DFT results

[r2SCAN on r2SCAN+rVV10 geometries] bare RuAl(110) surface, Cl atom (bonded to Mo, and to Ru of the surface; one of 4 alike) of intact adsorbed MoCl5, surface concentration Γ = 1.00 nm⁻² (remark: at best metastable, as a reacted form is lower): Bader atomic charge q(Cl) in the electronic ground state = -0.49 e, Bader charge on Cl in the core-hole state, including the charge of the hole = -0.01 e, screening electrons gained by the adsorbate with the core hole (Bader count, which overstates charge transfer) = 0.70
[r2SCAN on r2SCAN+rVV10 geometries] SiO2(101) (α-cristobalite, single SiOH: 4.9 nm⁻²), Cl atom (bonded to Zr; accepting an H bond from O; one of 4 alike) of intact adsorbed ZrCl4, surface concentration Γ = 0.61 nm⁻²: Bader atomic charge q(Cl) in the electronic ground state = -0.66 e, Bader charge on Cl in the core-hole state, including the charge of the hole = 0.05 e, screening electrons gained by the adsorbate with the core hole (Bader count, which overstates charge transfer) = 0.11, peak-to-peak variation of the initial-state chlorine 2p3/2 shift among like atoms = 0.39 eV
[r2SCAN on r2SCAN+rVV10 geometries] bare Al(111) slab, Cl atom (in Cl3MoO; bonded to Mo, and to Al of the surface; one of 3 alike) of the adsorbed product of the step MoOCl4 → MoOCl3* + Cl*, surface concentration Γ = 0.91 nm⁻² (remark: the product may have lower forms): Bader atomic charge q(Cl) in the electronic ground state = -0.74 e, Bader charge on Cl in the core-hole state, including the charge of the hole = -0.11 e, screening electrons gained by the adsorbate with the core hole (Bader count, which overstates charge transfer) = 0.54, peak-to-peak variation of the initial-state chlorine 2p3/2 shift among like atoms = 0.26 eV
[r2SCAN on r2SCAN+rVV10 geometries] bare amorphous InGaZnO4, Cl atom (bonded to Si) of intact adsorbed SiH2Cl2, coverage 0.86 per nm² (remark: one small patch, and a learned potential made the glass; at best metastable, as a reacted form is lower): Bader atomic charge q(Cl) in the electronic ground state = -0.74 e, Bader charge on Cl in the core-hole state, including the charge of the hole = 0.01 e, screening electrons gained by the adsorbate with the core hole (Bader count, which overstates charge transfer) = 0.12
[DFT (r2SCAN)] 4H-SiC [P63mc], Cl on C's site next to a vacancy of Si, 4H polytype, charge -1, on the Si site with 4 C at 1.88 to 1.89 Å and the C site with 4 Si at 1.88 to 1.90 Å, atom: Cl with 3 Si at 2.26 to 2.30 Å, part of the defect: ground-state q_Bader(Cl) = -0.87 e
[r2SCAN on r2SCAN+rVV10 geometries] hydroxylated wz-ZnO(0001) (5.6 μ-OH nm⁻²), Cl atom (in Cl3Zr; bonded to Zr) of the adsorbed product of the step O-H* + ZrCl4 → O-ZrCl3* + HCl, surface concentration Γ = 0.92 nm⁻² (remark: the slab has an unscreened polarization field; the product may have lower forms): Bader atomic charge q(Cl) in the electronic ground state = -0.67 e, Bader charge on Cl in the core-hole state, including the charge of the hole = 0.08 e, screening electrons gained by the adsorbate with the core hole (Bader count, which overstates charge transfer) = 0.27
[DFT (r2SCAN)] one additional Cl atom incorporated in an amorphous Ti37Al27C36 matrix, in one cell, at the highest saddle of the easiest endless path, with nearby atoms Al 2.13, Al 2.28, Ti 2.35 Å away (remark: a learned potential made the glass): atoms-in-molecules (AIM) net charge on the Cl atom = -1.16 e, partial atomic volume Ω_Cl (rough estimate) = 24.4 Å^3, maximum host-atom displacement d_max (found for aluminum) = 0.98 Å
[r2SCAN on r2SCAN+rVV10 geometries] β-Si3N4(0001) termination carrying 6.0 NH2 + 6.0 NH per nm², Cl atom (bonded to 3 F, and to N of the surface) of intact adsorbed ClF3, surface concentration Γ = 0.67 nm⁻² (remark: at best metastable, as a reacted form is lower; less sure, as electrons probably drifted into a level that the hole pulls down): Bader charge on Cl in the core-hole state, including the charge of the hole = 1.01 e, screening electrons gained by the adsorbate with the core hole (Bader count, which overstates charge transfer) = 0.56
[r2SCAN on r2SCAN+rVV10 geometries] amorphous Al2O3 with 7.2 F per nm², Cl atom (bonded to Zr, and to Al of the surface) of intact adsorbed ZrCl4, coverage 0.90 per nm² (remark: one small patch, and a learned potential made the glass; the surface is metastable, as it has a lower form; a bond of the surface opens): Bader atomic charge q(Cl) in the electronic ground state = -0.71 e, Bader charge on Cl in the core-hole state, including the charge of the hole = 0.03 e, screening electrons gained by the adsorbate with the core hole (Bader count, which overstates charge transfer) = 0.13
[r2SCAN on r2SCAN+rVV10 geometries] CoSi2(111) (bare, Si-Co-Si termination), Cl atom (in Cl3Ti; bonded to Ti) of reacted TiCl4 (split into Cl3Ti (on Co and Si) and Cl (on Co and Si)), surface concentration Γ = 0.91 nm⁻² (remark: other products may be lower): Bader atomic charge q(Cl) in the electronic ground state = -0.55 e, Bader charge on Cl in the core-hole state, including the charge of the hole = 0.02 e, screening electrons gained by the adsorbate with the core hole (Bader count, which overstates charge transfer) = 0.70
[r2SCAN on r2SCAN+rVV10 geometries] bare W(110) slab, Cl atom (bonded to 3 W of the surface; one of 3 alike) of reacted Si(nPr)Cl3 (split into C3H7Si (on W) and 3 × Cl (on W)), surface concentration Γ = 0.88 nm⁻² (remark: other products may be lower): Bader atomic charge q(Cl) in the electronic ground state = -0.63 e, Bader charge on Cl in the core-hole state, including the charge of the hole = -0.13 e, screening electrons gained by the adsorbate with the core hole (Bader count, which overstates charge transfer) = 0.58, peak-to-peak variation of the initial-state chlorine 2p3/2 shift among like atoms = 0.10 eV
[r2SCAN on r2SCAN+rVV10 geometries] bare Rh(111), Cl atom (bonded to 3 Rh of the surface) of reacted BCl3 (split into BCl2 (on Rh) and Cl (on Rh)), coverage 1.01 per nm² (remark: other products may be lower): Bader atomic charge q(Cl) in the electronic ground state = -0.40 e, Bader charge on Cl in the core-hole state, including the charge of the hole = -0.01 e, screening electrons gained by the adsorbate with the core hole (Bader count, which overstates charge transfer) = 0.65
[r2SCAN on r2SCAN+rVV10 geometries] Ru(0001), with a quarter layer of O in hcp hollows (2×2), Cl atom (bonded to 3 Ru of the surface) of reacted WOCl4 (split into Cl3OW (on O and Ru) and Cl (on Ru)), coverage 0.99 per nm² (remark: other products may be lower): Bader atomic charge q(Cl) in the electronic ground state = -0.40 e, Bader charge on Cl in the core-hole state, including the charge of the hole = 0.01 e, screening electrons gained by the adsorbate with the core hole (Bader count, which overstates charge transfer) = 0.66
[r2SCAN on r2SCAN+rVV10 geometries] Mo(110) surface with a 1/2 ML (2×1) oxygen overlayer in threefold sites, Cl atom (in Cl3Si; bonded to Si; one of 3 alike) of reacted SiCl4 (split into Cl3Si (on O) and Cl (on Mo)), surface concentration Γ = 0.89 nm⁻² (remark: other products may be lower): Bader atomic charge q(Cl) in the electronic ground state = -0.73 e, Bader charge on Cl in the core-hole state, including the charge of the hole = -0.03 e, screening electrons gained by the adsorbate with the core hole (Bader count, which overstates charge transfer) = 0.40, peak-to-peak variation of the initial-state chlorine 2p3/2 shift among like atoms = 0.13 eV
[r2SCAN on r2SCAN+rVV10 geometries] Cl–Si(100)(2×1) with one Si–Cl bond per dimer atom, surface Cl atom (bonded to In of the adsorbate; 2.6 Å above the adsorbate-free surface's top heavy atom) beside reacted InMe3 (split into C2H6ClIn (with Cl from the slab, with no bond to the surface) and CH3 (on Si)), surface concentration Γ = 0.85 nm⁻² (remark: other products may be lower): Bader atomic charge q(Cl) in the electronic ground state = -0.66 e, Bader charge on Cl in the core-hole state, including the charge of the hole = 0.07 e
[r2SCAN on r2SCAN+rVV10 geometries] p(2×2)-O/Ir(111) (0.25 ML, fcc hollow), Cl atom (bonded to Ta; Cl-Ta 2.28 Å; one of 2 alike) of intact adsorbed TaCl5, surface concentration Γ = 0.98 nm⁻² (remark: at best metastable, as a reacted form is lower; a bond of the surface opens): Bader atomic charge q(Cl) in the electronic ground state = -0.50 e, Bader charge on Cl in the core-hole state, including the charge of the hole = 0.08 e, screening electrons gained by the adsorbate with the core hole (Bader count, which overstates charge transfer) = 0.63
[r2SCAN on r2SCAN+rVV10 geometries] bare (010) surface of NiSi (space group Pnma, b < a and b < c), Cl atom (bonded to Mo, and to Ni of the surface) of intact adsorbed MoCl5, surface concentration Γ = 0.89 nm⁻² (remark: the thin slab distorts; the surface is metastable, as it has a lower form; partly dissociated, with a bond stretched by over 18%; at best metastable, as a reacted form is lower): Bader atomic charge q(Cl) in the electronic ground state = -0.52 e, Bader charge on Cl in the core-hole state, including the charge of the hole = -0.01 e, screening electrons gained by the adsorbate with the core hole (Bader count, which overstates charge transfer) = 0.66
[DFT (r2SCAN)] TaN [P-62m], Cl migration by the interstitial mechanism, at rest Cl takes a site of N and pushes that atom out, at the highest saddle for diffusion in three dimensions, Cl next to 4 Ta and 6 N, host N displaced off the lattice sites: QTAIM atomic charge q(Cl) = -0.66 e, Bader atomic volume of chlorine = 12.0 Å^3
[r2SCAN on r2SCAN+rVV10 geometries] hydroxylated monoclinic HfO2 (-111) facet with 2.3 terminal OH and 2.3 μ-OH groups per nm², Cl atom (in Cl3Hf; bonded to Hf) of the adsorbed product of the step O-H* + HfCl4 → O-HfCl3* + HCl, surface concentration Γ = 0.76 nm⁻² (remark: the product may have lower forms): Bader atomic charge q(Cl) in the electronic ground state = -0.64 e, Bader charge on Cl in the core-hole state, including the charge of the hole = 0.10 e, screening electrons gained by the adsorbate with the core hole (Bader count, which overstates charge transfer) = 0.23
[DFT (r2SCAN)] one additional Cl atom incorporated in an amorphous Ta2N matrix, in one cell, at the highest saddle of the easiest endless path, with nearby atoms Ta 2.33, Ta 2.45, Ta 2.54, N 2.55, N 2.59, Ta 2.77, Ta 2.79 Å away (remark: a learned potential made the glass): atoms-in-molecules (AIM) net charge on the Cl atom = -0.89 e, partial atomic volume Ω_Cl (rough estimate) = 12.4 Å^3, maximum host-atom displacement d_max (found for tantalum) = 1.27 Å
[r2SCAN on r2SCAN+rVV10 geometries] bare monoclinic ZrO2(-111), Cl atom (bonded to O of the surface) of reacted Cl2 (split into Cl (on O) and Cl (on Zr)), coverage 0.75 per nm² (remark: other products may be lower): Bader atomic charge q(Cl) in the electronic ground state = 0.18 e
[r2SCAN on r2SCAN+rVV10 geometries] bare TiN(100) surface, Cl atom (bonded to Ti of the surface) of reacted ClF3 (split into Cl (on Ti) and 3 × F (on Ti)), surface concentration Γ = 0.86 nm⁻² (remark: other products may be lower): Bader atomic charge q(Cl) in the electronic ground state = -0.63 e, Bader charge on Cl in the core-hole state, including the charge of the hole = 0.01 e, screening electrons gained by the adsorbate with the core hole (Bader count, which overstates charge transfer) = 0.43
[r2SCAN on r2SCAN+rVV10 geometries] bare GaAs(110) surface, Cl atom (in Cl3Hf; bonded to Hf; one of 3 alike) of the adsorbed product of the step HfCl4 → HfCl3* + Cl*, surface concentration Γ = 0.74 nm⁻² (remark: the product may have lower forms): Bader atomic charge q(Cl) in the electronic ground state = -0.60 e, Bader charge on Cl in the core-hole state, including the charge of the hole = 0.05 e, screening electrons gained by the adsorbate with the core hole (Bader count, which overstates charge transfer) = 0.29, peak-to-peak variation of the initial-state chlorine 2p3/2 shift among like atoms = 0.36 eV
[r2SCAN on r2SCAN+rVV10 geometries] AlN(10-10) with one OH on each surface Al atom and one H on each surface N atom, Cl atom (in Cl3Si; bonded to Si; one of 3 alike) of reacted SiCl4 (split into Cl3Si (on O) and Cl (with no bond to the surface)), surface concentration Γ = 1.08 nm⁻² (remark: the surface is metastable, as it has a lower form; other products may be lower): Bader atomic charge q(Cl) in the electronic ground state = -0.74 e, Bader charge on Cl in the core-hole state, including the charge of the hole = 0.04 e, screening electrons gained by the adsorbate with the core hole (Bader count, which overstates charge transfer) = 0.12, peak-to-peak variation of the initial-state chlorine 2p3/2 shift among like atoms = 0.17 eV
[DFT (r2SCAN)] 2H-MoS2, complex formed by a substitutional Cl impurity at the S site and a H interstitial defect, 2H polytype, at the measured lattice, charge 0, atom: Cl with 2 Mo at 2.53 Å and 6 S at 2.85 to 3.26 Å, part of the defect: ground-state q_Bader(Cl) = -0.48 e
[r2SCAN on r2SCAN+rVV10 geometries] clean Si0.5Ge0.5(100)-p(2×2) with buckled dimers, Cl atom (in ClMoO2; bonded to Mo) of reacted MoO2Cl2 (split into ClMoO2 (on Ge and Si) and Cl (on Si)), surface concentration Γ = 0.82 nm⁻² (remark: one random arrangement of the alloy; other products may be lower; less sure, as electrons probably drifted into a level that the hole pulls down): Bader charge on Cl in the core-hole state, including the charge of the hole = 0.10 e, screening electrons gained by the adsorbate with the core hole (Bader count, which overstates charge transfer) = 0.55
[r2SCAN on r2SCAN+rVV10 geometries] bare GaN(10-10) surface, Cl atom (in Cl2MoO2; bonded to Mo) of reacted MoO2Cl2 (split into ClMoO2 (on Ga and N) and Cl (on Ga)), surface concentration Γ = 1.01 nm⁻² (remark: other products may be lower; less sure, as electrons probably drifted into a level that the hole pulls down): Bader charge on Cl in the core-hole state, including the charge of the hole = 0.12 e, screening electrons gained by the adsorbate with the core hole (Bader count, which overstates charge transfer) = 0.35
[r2SCAN on r2SCAN+rVV10 geometries] clean (110) face of SnO2 in the rutile structure, Cl atom (bonded to Sn of the surface) of the adsorbed product of the step HfCl4 → HfCl3* + Cl*, surface concentration Γ = 0.78 nm⁻² (remark: the product may have lower forms): Bader atomic charge q(Cl) in the electronic ground state = -0.58 e, Bader charge on Cl in the core-hole state, including the charge of the hole = 0.10 e, screening electrons gained by the adsorbate with the core hole (Bader count, which overstates charge transfer) = 0.26
[DFT (r2SCAN)] AuAl2 [Fm-3m], Cl interstitial defect, chlorine in its most stable position, adjacent to 4 Al and 1 Au, with off-site displacement of host Au: QTAIM atomic charge q(Cl) = -1.07 e, Bader atomic volume of chlorine = 25.2 Å^3
[DFT (r2SCAN)] Ni3Al [Pm-3m], Cl interstitial defect, ground-state configuration, Cl adjacent to 6 Ni (remark: run without spin, though r2SCAN would give the crystal moments): QTAIM atomic charge q(Cl) = -0.72 e, Bader atomic volume of chlorine = 11.7 Å^3